Ag2 Ga1 In2 Sn3 (No. 21), +1% biaxial strain in the (100) plane
functional: r²SCAN
remark: doubtful: the k-mesh, or the interpolation on it, may be too coarse
strain perpendicular to the (100) plane: -1.128 %

MnCu4S5 (I-4), -1% biaxial strain in the (001) plane
functional: r²SCAN
remark: doubtful: the smearing may have much effect on the result
magnetic moment: 0.1 μB/atom

Ti3Co3RuAl (C2221)
functional: GGA-PBEsol
density of electronic states g(E) within roughly 0.4 eV on either side of the Fermi level: 0.786 states/eV per atom
spin polarization near the Fermi level: 20.94 %
maximum local spin moment: 0.713 μB

ordered Ta0.5Nb0.5 (No. 25)
functional: r²SCAN
cell volume per atom: 18 A^3/atom